DFT (LDA) predicts that trigonal Np2TaRh9 in P-3m1 has a total magnetic moment per atom of 0.23 μB per atom.
hybrid DFT (HSE06) predicts that V(In)^× (site 3 of 5) in orthorhombic In5GaP5As in Pmm2 (24-atom cell) has a computed largest energy gap near the Fermi level of 0.937 eV and a computed energy of the lowest unoccupied state relative to the highest occupied state of 0.000 eV.
DFT (LDA) gives monoclinic Y2Sc5N7 in C2/m a computed bandgap of 0.00 eV.
DFT (LDA) predicts that tetragonal BiSO in I4/mmm (remark: doubtful: it includes the strain energy of another functional's geometry) has an E_form of -0.87 eV per atom.
DFT (LDA) predicts that a (110)-oriented film of Ti3V (about 11 Å thick) (remark: doubtful: the average over energy may be far from the value at the Fermi level itself, and can even change the other way) has a mean density of states in a window of roughly ±0.2 eV centred on E_F of 1.483 states/eV per atom.
HSE03 gives Ni(Cu) in cubic ScCu4In in F-43m (1 in 16) a mean density of states in a window of roughly ±0.4 eV centred on E_F of 0.303 states/eV per atom.
hybrid DFT (HSE06) gives a rhombohedral Pb3SnS4(10-10) slab in R-3m (4.8 Å film) a valence band maximum below the vacuum level of 5.20 eV.
HISS gives a neutral Zn-on-Al antisite in Zn2CrAl3O8 in R-3m (28-atom cell) a computed largest energy gap near the Fermi level of 4.537 eV, a computed energy of the lowest unoccupied state relative to the highest occupied state of 0.000 eV, a total spin magnetic moment of the cell of 5 Bohr magnetons and a highest spin moment of any atom of 2.414 Bohr magnetons.
hybrid DFT (HSE06) gives V(O)^× (site 1 of 5) in monoclinic ErAgW2O8 in C2/m (24-atom cell) (remark: doubtful) a computed largest energy gap near the Fermi level of 2.132 eV.
v2-sregTM predicts that a tetragonal CaRhPtGa2(100) slab in P4/nmm (8.5 Å film) has an E_vac − E_F of 4.10 eV.
DFT (PBEsol) gives Nb(Pt) in PtCoO2 delafossite (1 in 7) a mean density of states in a window of roughly ±0.4 eV centred on E_F of 0.449 states/eV per atom.
r2SCAN+SOC gives a neutral Mo-on-Pt antisite in Mo6PtAl in P-4m2 (32-atom cell, from the pure elements) (remark: doubtful: it includes the strain energy of another functional's geometry) an E_f of 0.82 eV.
optPBE-vdW predicts that the (001) surface of Pd4Au in Immm (20.8 Å film) has a computed bandgap of 0.00 eV.
hybrid DFT (HSE06) gives the (11-20) surface of MgVN2 in R-3m (8.7 Å film) (remark: doubtful) a computed bandgap of 0.55 eV.
DFT (PBEsol) gives orthorhombic ZnCdAc4O8 in Cmmm (remark: doubtful: it relaxed to a cell whose proportions differ from the given one's by over 8%) an E_form of -2.69 eV per atom.
DFT (r2SCAN) gives V(Sn)^× (8-fold site) in monoclinic Co5Ga3Sn2 in P2_1/m (40-atom cell, from the pure elements) (remark: doubtful: the cells may be in different spin or electronic states, so their differences needn't come from the stated change) an E_f of 0.18 eV.